Simulation summary

Ge1 Si3 Ta2 (Amm2, orthorhombic) by GGA-PBEsol → lowest optical-branch frequency at the BZ center (negative for an imaginary mode) 116.0 cm⁻¹, e-ph coupling constant 0.276, mean free path l_e of conduction electrons at 300 K 13.63 nm
In4 N3 Sb1 (Pm-3m, cubic) by HISS (remark: doubtful: the k-mesh, or the interpolation on it, may be too coarse) → mean density of states in a window of roughly ±0.2 eV centred on E_F 0.201 states/eV per atom
La3ScS (Pm-3m) by HSE → calculated energy gap 0.0 eV
Ca1 Ge1 Zn1 (P63mc, hexagonal), under an applied pressure of 0.5 GPa by SevenNet-l3i5 (machine-learned potential) (remark: doubtful: it relaxed to a cell whose proportions differ from the given one's by over 8%) → lowest optical-branch frequency at the BZ center (negative for an imaginary mode) 46.97 cm⁻¹
Ac1 H1 O1 (R-3m, rhombohedral) by GGA-PBEsol → average volume per atom 17 Å³/atom
Al1 Ga1 N2 (P4/nmm, tetragonal), under an applied pressure of 4 GPa by rVV10 → average volume per atom 9 Å³/atom
Cd4 Pd1 Y1 (F-43m, cubic), constrained to the YPdAu4 lattice by HSE → mean density of states in a window of roughly ±0.2 eV centred on E_F 0.583 states/eV per atom
Al2 As2 B1 P1 (P3m1, trigonal), ε_biax = -1% in the (0001) plane by HSE12s → calculated energy gap 1.2 eV
In2 Rh1 (Cmc21, orthorhombic), +3% [001] uniaxial strain by MACE-MPA-0 (machine-learned potential) (remark: without LO-TO splitting) → highest phonon wavenumber at q = 0 (without LO–TO splitting) 192 cm⁻¹
Ca1 Cd1 Te4 Zn2 (P-4m2, tetragonal) by HSE → calculated energy gap 1.9 eV
Ge2 La2 O1 Y2 (I4/mmm, tetragonal) by SevenNet-l3i5 (machine-learned potential) → B_0 85 GPa
InAlTe2 (Pnma) by GGA-PBEsol → G_VRH 11.77 GPa, isotropic Young's modulus in the Voigt–Reuss–Hill (VRH) scheme 29.52 GPa, Poisson's ratio ν_H in the Hill approximation 0.254, v_L (polycrystal) 2.564 km s⁻¹, aggregate shear-wave velocity V_S 1.472 km s⁻¹, elastic-constant Debye temperature T_D 156.1 K
Ba2 Cu1 N1 Ti1 (P4/mmm, tetragonal) by LDA → mean density of states in a window of roughly ±0.2 eV centred on E_F 0.916 states/eV per atom
Al1 In1 O2 (I4mm, tetragonal) by r²SCAN+D4 → average volume per atom 15 Å³/atom
Mg2Cd4ZnSe7 (R3m) by r²SCAN → calculated energy gap 1.4 eV
CoNi7 (Fm-3m), on the lattice of CoIr7 by HSE → calculated energy gap 0.0 eV